Calculated properties

[TASK on r2SCAN geometries] C-doped GaSb (F-43m, 5.5×10²⁰ cm⁻³, 3.12% of Sb sites substituted), ordered doping with neutral centers, lattice parameters constrained to undoped r2SCAN+rVV10 values, excluding spin-orbit coupling (remark: not checked against measurements): number of free holes per dopant = 1
[LAK on r2SCAN geometries] Hg-doped InSb (F-43m, 4.5×10²⁰ cm⁻³, 3.12% of In sites substituted), ordered doping with neutral centers, lattice parameters constrained to undoped r2SCAN+rVV10 values, excluding spin-orbit coupling (remark: not checked against measurements): number of free holes per dopant = 1
[r2SCAN] GaSb (F-43m) with Mg on 3.12% of the Ga sites (5.5×10²⁰ cm⁻³), periodic array of neutral dopants, at the undoped r2SCAN+rVV10 lattice, no spin-orbit coupling (remark: not checked against measurements): number of free holes per dopant = 1
[HSE06 on r2SCAN geometries] heavily doped Ge (Fd-3m) with Cd substituting for 1.56% of the host atoms (6.8×10²⁰ cm⁻³), regularly spaced neutral dopants, constrained to the pristine r2SCAN cell, no SO coupling, CBM assigned to the L point (remark: not checked against measurements): number of free holes per dopant = 2
[r2SCAN] Ge:V (Fd-3m, [V] = 3.4×10²⁰ cm⁻³, 0.781% of Ge sites), regularly spaced neutral dopants, constrained to the pristine r2SCAN cell, no SO coupling, CBM assigned to the L point (remark: not checked against measurements): number of free holes per dopant = 1
[LAK on r2SCAN geometries] Cd-doped InSb (F-43m, 2.3×10²⁰ cm⁻³, 1.56% of In sites substituted), ordered doping with neutral centers, lattice parameters constrained to undoped r2SCAN+rVV10 values, excluding spin-orbit coupling (remark: not checked against measurements): number of free holes per dopant = 1
[HSE06 on r2SCAN+rVV10 geometries] 2H-MoTe2 (P63/mmc) with Nb on 4.17% of the Mo sites (5.4×10²⁰ cm⁻³), bulk layered crystal, periodic array of neutral dopants, at the undoped r2SCAN+rVV10 lattice, no spin-orbit coupling (remark: not checked against measurements): number of free holes per dopant = 1, calculated band gap of the undoped host = 1.180 eV
[r2SCAN] 3C polytype of SiC (F-43m) with beryllium substituting for 6.25% of the silicon at a dopant density of 3.0×10²¹ cm⁻³, regular array of uncharged dopant atoms, r2SCAN-optimized cell of the undoped host, site point group -43m, spin-orbit effects omitted (remark: not checked against measurements; another form is close in energy, and other methods may prefer it; one dopant per cell can't show mixed charge states): number of free holes per dopant = 2